Calculated properties

* orthorhombic Sr₅Sn₃ (space group #69), point defect Hᵢ⁰, 32-atom cell, Sn-rich: HSE (remark: doubtful: it includes the strain energy of another functional's geometry) formation energy -0.6 eV
* triclinic Pb₇S₂Se₂Te₃ (space group #2), point defect Se(Te)⁰ (site 2 of 2), 28-atom cell, from the pure elements: DFT-LDA (remark: doubtful: it includes the strain energy of another functional's geometry) formation energy -0.2 eV
* rhombohedral In₄P₃Sb (space group #160), point defect V(Sb)⁰, 32-atom cell, from the pure elements: GGA-PBEsol (remark: doubtful) formation energy 1.4 eV
* tetragonal Au₉Ag₂Sn (space group #123), point defect Cᵢ⁰, 24-atom cell, from the pure elements: GGA-PBEsol (remark: doubtful) formation energy 3.9 eV
* tetragonal Ti₂Pt₉In (space group #123), point defect In(Pt)⁰ (site 2 of 4), 24-atom cell, from the pure elements: GGA-PBEsol formation energy 1.0 eV
* cubic Y₄Ir₇Ge₆ (space group #229), point defect V(Ir)⁰ (4-fold site), 34-atom cell, from the pure elements: PET-MAD-S 1.6 (machine-learned potential) formation energy 1.7 eV
* Ti4Rh3 (space group R-3), neutral C interstitial, 28-atom cell, Rh-rich: r2SCAN+D3(BJ)-ATM formation energy -0.4 eV
* tetragonal Mg₃Zn₂Sn (space group #123), point defect Mg(Sn)⁰, 54-atom cell, from the pure elements: r²SCAN (remark: doubtful) formation energy 0.1 eV
* triclinic PtInF₆ (space group #2), point defect V(In)⁰, 32-atom cell, from the pure elements: DFT-LDA (remark: doubtful: it includes the strain energy of another functional's geometry) formation energy 4.3 eV
* monoclinic Be₂Cd₂Zn₃S₇ (space group #8), point defect V(S)⁰ (next to 1 Be, 1 Cd and 2 Zn), 42-atom cell, from the pure elements: DFT-LDA (remark: doubtful: it includes the strain energy of another functional's geometry) formation energy 3.9 eV
* tetragonal CdHgS₂ (space group #122), point defect V(S)⁰, 32-atom cell, from the pure elements: GGA-PBEsol formation energy 1.8 eV
* monoclinic Mo₂N₃ (space group #8), point defect Nᵢ⁰, 30-atom cell, N-rich: r2SCAN+D3(BJ)-ATM (remark: doubtful: it includes the strain energy of another functional's geometry) formation energy 3.6 eV
* SrPbTeO6 (space group P312), neutral Te interstitial, 27-atom cell, from the pure elements: GGA-PBEsol formation energy 1.9 eV
* rhombohedral In₈P₃As₅ (space group #160), point defect V(In)⁰ (site 3 of 8), 48-atom cell, from the pure elements: AM05 (remark: doubtful: it includes the strain energy of another functional's geometry) formation energy 4.2 eV
* cubic Sc₂Rh₆B (space group #225), point defect V(B)⁰, 36-atom cell, from the pure elements: SCAN+rVV10 (remark: doubtful: it includes the strain energy of another functional's geometry) formation energy 2.6 eV
* orthorhombic MgTi₄N₅ (space group #71), point defect Nᵢ⁰, 50-atom cell, from the pure elements: HSE (remark: doubtful: it includes the strain energy of another functional's geometry) formation energy 4.1 eV
* Mg6ZnGa (space group C2/m), neutral Mg-on-Zn antisite, 32-atom cell, from the pure elements: HSE (remark: doubtful: it includes the strain energy of another functional's geometry) formation energy 0.1 eV
* Hf2TiNbSi8 (space group Pm), neutral Hf-on-Si antisite (site 1 of 8), 24-atom cell, from the pure elements: GGA-PBEsol formation energy 1.6 eV
* tetragonal Li₂HgBr₄ (space group #111), point defect V(Li)⁰, 28-atom cell, from the pure elements: optB88-vdW formation energy 4.1 eV
* MgY3Ir2RhZn2 (space group Amm2), neutral Mg vacancy, 36-atom cell, from the pure elements: HSE (remark: doubtful: it includes the strain energy of another functional's geometry) formation energy 1.6 eV
* cubic TiPtCuAl (space group #216), point defect Al(Pt)⁰, 32-atom cell, from the pure elements: rev-vdW-DF2 (remark: doubtful: it includes the strain energy of another functional's geometry) formation energy 2.4 eV
* rhombohedral Nb₃W₃Mo₂ (space group #166), point defect V(Mo)⁰, 32-atom cell, from the pure elements: PET-OMAD-S (machine-learned potential) formation energy 3.7 eV
* beta-cobalt sulphate, point defect V(S)⁰, 48-atom cell, from the pure elements: r2SCAN+rVV10 (remark: not the ground state; doubtful: it includes the strain energy of another functional's geometry) formation energy 8.6 eV
* tetragonal Ti₅CuAl₄ (space group #123), point defect Cu(Ti)⁰ (site 2 of 3), 40-atom cell, from the pure elements: GGA-PBEsol formation energy 0.7 eV
* Ag6InSn (space group P-6m2), neutral Sn-on-Ag antisite (site 1 of 2), 24-atom cell, from the pure elements: GGA-PBEsol (remark: doubtful) formation energy 0.6 eV
* trigonal Ta₂NbB₆ (space group #162), point defect V(B)⁰, 27-atom cell, from the pure elements: DFT-LDA (remark: doubtful: it includes the strain energy of another functional's geometry) formation energy 0.4 eV
* VSe2 (space group P63/mmc), neutral Se vacancy (site 2 of 2), 36-atom cell, V-rich: r2SCAN+D3(BJ) (remark: doubtful: the cells may differ in a second way, such as a distortion that only some of them made, so their differences needn't come from the stated change) formation energy -0.1 eV
* orthorhombic Ba₃PtAs₄ (space group #71), point defect V(Ba)⁰ (8-fold site), 40-atom cell, from the pure elements: r²SCAN (remark: doubtful) formation energy 3.5 eV
* tetragonal GeS2 (space group I-42d), neutral Xe interstitial, 30-atom cell, Ge-rich: rMS-RPBEl (remark: doubtful: it includes the strain energy of another functional's geometry) formation energy 4.6 eV
* Hf3FeCo2 (space group P-3m1), neutral Hf-on-Co antisite (site 2 of 3), 36-atom cell, from the pure elements: r2SCAN+rVV10 (remark: doubtful: it includes the strain energy of another functional's geometry) formation energy 3.0 eV
* trigonal CaScPt₂Ga₂ (space group #164), point defect Sc(Pt)⁰, 36-atom cell, from the pure elements: MS-PBEl (remark: doubtful: it includes the strain energy of another functional's geometry) formation energy 2.7 eV
* triclinic LuWO₄Cl (space group #2), point defect Luᵢ⁰, 28-atom cell, from the pure elements: r²SCAN (remark: doubtful: it includes the strain energy of another functional's geometry) formation energy -1.6 eV